Simulation summary

compound & system & functional & remark & normal kinetic energy of the departing fragment at 109.7 fs [eV] & normal kinetic energy of the departing fragment at 132.56 fs [eV] & normal kinetic energy of the departing fragment at 155.92 fs [eV] & normal kinetic energy of the departing fragment at 183.44 fs [eV] & normal kinetic energy of the departing fragment at 214.03 fs [eV] & normal kinetic energy of the departing fragment at 246.94 fs [eV] \\
\hline
(001)-oriented fluorinated monoclinic HfO$_{2}$ with 7.6 bridging F per nm², then modified by 0.9 exchanges per nm² of O for 2 F & recoil ejection of HfF3 from the surface, one trajectory at a recoil energy of 23.94 eV, collective outward-normal kick to HfF$_{3}$ including bridging ligands, 4 Hf-O and 3 F-Hf surface bonds, Hf 2.30 Å below the highest atom, 1.06 nm² cell, 0 K, departing species defined as the kicked atoms and any ligands hanging on them, excluding any that split off & r2SCAN molecular dynamics & may be off, as the trajectory didn't conserve energy well & 7.65 & 5.74 & 4.78 & 3.26 & 3.23 & 3.24 \\